Computed values

formula & case & theory & remark & core-level Co 2p3/2 binding-energy shift (relative to the substrate's own line) [eV] & initial-state part of the Co 2p3/2 shift (relative to the substrate's own line) [eV] & final-state (screening) part of the Co 2p3/2 shift (relative to the substrate's own line) [eV] \\
\hline
clean Co(0001) & surface Co atom (bonded to 9 Co, and to As of the adsorbate; 0.1 Å above the adsorbate-free surface's top heavy atom) beside intact adsorbed AsH3, θ = 1.19 nm⁻² & r2SCAN ΔSCF on r2SCAN+rVV10 geometries & its lab check passed, but had no case like this; at best metastable, as a reacted form is lower; about the mean of a spin-split line & -0.03 & -0.22 & 0.19 \\